crystal  symmetry  system  theory  remark  ¹³C Fermi contact term a [MHz]  axial component b of the carbon-13 hyperfine tensor (A∥ = a + 2b) [MHz]
4H-carborundum  No. 186  interstitial hydrogen atom neighboring substitutional vanadium on the silicon site, 4H polytype, charge -1, spin 1/2, on the hexagonal site of Si, about Cs symmetry, nucleus: C with 3 Si at 1.85 Å and 1 V at 2.07 Å, 2.07 Å from the atom with the most spin  r2SCAN on HSE06 geometries  in a test radical the isotropic part was over 25% off the all-electron value  -10.3  -1.47